Simulation summary

Q: What does r2SCAN+rVV10 give for BaGa₂SiSe₆ (P1)?
A: The max. phonon frequency is 448 cm^-1, the maximum ω_LO(Γ) is 446 cm^-1, the average phonon frequency is 166 cm^-1, the Debye temp. (from avg. phonon frequency) is 319 K, the max. phononic bandgap width is 125 cm^-1 and the phonon zero-point energy E_ZP is 30.9 meV atom⁻¹.

Task: estimate the r2SCAN+rVV10 result for MgWO₄ (C2/c) (for T = 300 K).
Answer: median mean free path of heat carriers 26 nm, thermal-conductivity-weighted median phonon group velocity 2.7 km s⁻¹ and median τ_ph (heat carriers) 8.5 ps

Task: estimate the r²SCAN result for BaCaFeN₂ (C2/m) (for T = 300 K).
Answer: frequency at which the normalised accumulated lattice thermal conductivity reaches 50% 44 cm^-1 and frequency at which the normalised accumulated lattice thermal conductivity reaches 90% 101 cm^-1

Q: What does r2SCAN and r2SCAN+rVV10 give for SrMg₅Sb₄ (P3̄m1)?
A: The ω_LO,max is 263 cm^-1.

Task: estimate the r2SCAN and r2SCAN+rVV10 result for GaSe2 (P-1).
Answer: electronic dielectric constant 6.34, phonon contribution to the static permittivity 3.02, refraction index 2.52, birefringence δ 0.443, R (below E_g) 0.186 and electronic polarisability 12.2 Å³ per formula unit

Task: estimate the HSE06 with spin–orbit coupling result for mobile holes (h⁺) in AgScTe₂ (P3̄m1).
Answer: max. power factor/τ (Seebeck magnitude ≥ 100 μV/K, T = 300 K) 2.1 ×10¹⁰ W/(m K² s) and max. power factor/τ (Seebeck magnitude ≥ 100 μV/K, T = 600 K) 5.8 ×10¹⁰ W/(m K² s)

Q: What does r2SCAN+U and HSE06 give for Ca3Mo2O7 (Cc) (remark: signs depend on the cell's orientation)?
A: The piezoelectric constant e11 is -0.01 C/m2, the piezoelectric constant e12 is -0.01 C/m2, the piezoelectric constant e13 is 0.04 C/m2, the piezoelectric constant e15 is 0.08 C/m2, the piezoelectric constant e24 is -0.12 C/m2 and the piezoelectric constant e26 is -0.04 C/m2.

Q: What does r2SCAN with spin–orbit coupling give for electron transport in CdAl₄As₄Se (R3m)?
A: The Seebeck coefficient α for a doping density of 1e+18/cm³ at 600 K is -569 μV K⁻¹, the Seebeck coefficient α for a doping density of 1e+19/cm³ at 600 K is -372 μV K⁻¹, the Seebeck coefficient α for a doping density of 1e+20/cm³ at 600 K is -186 μV K⁻¹ and the Seebeck coefficient α for a doping density of 1e+21/cm³ at 600 K is -53 μV K⁻¹.

Q: What does r2SCAN+U give for CrSiF₆ (P1̄) (for T = 600 K)?
A: The lattice thermal conductivity is 2.1 W/(m K), the monoisotopic lattice thermal conductivity is 2.1 W/(m K), the polycrystalline lattice thermal conductivity (100 nm grain size) is 2.0 W/(m K), the lattice thermal diffusivity (D_lat) is 0.65 mm²/s, the C_V/V is 3.25 MJ/(m³ K) and the heat-capacity-weighted anharmonic linewidth-to-frequency ratio in percent is 6.7.

Q: What does r2SCAN and r2SCAN+rVV10 give for Cd4Se3S (Pmn21) (remark: signs depend on the cell's orientation)?
A: The electrooptic constant r33 is 3.72 pm/V, the electrooptic constant r23 is -1.82 pm/V, the electrooptic constant r13 is -1.78 pm/V, the electrooptic constant r51 is -1.73 pm/V and the electrooptic constant r42 is -1.73 pm/V.

Task: estimate the HSE06 with spin–orbit coupling result for mobile holes (h⁺) in NaNbN₂ (R3̄m).
Answer: Seebeck coefficient α for a doping density of 1e+18/cm³ at 900 K 704 μV K⁻¹, Seebeck coefficient α for a doping density of 1e+19/cm³ at 900 K 506 μV K⁻¹, Seebeck coefficient α for a doping density of 1e+20/cm³ at 900 K 314 μV K⁻¹ and Seebeck coefficient α for a doping density of 1e+21/cm³ at 900 K 156 μV K⁻¹

Q: What does r2SCAN and HSE06 give for AgFeS2 (I-42d) (remark: signs depend on the cell's orientation)?
A: The piezoelectric constant e14 is 0.17 C/m2 and the piezoelectric constant e36 is 0.14 C/m2.